- Al3As2GaSb2 (space group R3m), substitutional germanium impurity at the arsenic site (next to 4 Al), 1 of 8 replaced: SCAN+rVV10 theoretical gap between filled and empty levels 0.000 eV
- GaLiO4Zn2 (space group I-42m), neutral vacancy on the lithium sublattice, supercell size: 32 atoms: DD-r2SCANH theoretical gap between filled and empty levels 0.000 eV, net spin moment of the cell 1 μB, largest spin moment on one atom 0.236 μB